Calculated properties

Q: What does DFT (LDA) give for Hg₂TeS (space group P4̄m2)?
A: The energy of mixing ΔE_mix (reference states: HgTe and HgS, both in space group F4̄3m) is 31.90 meV per atom.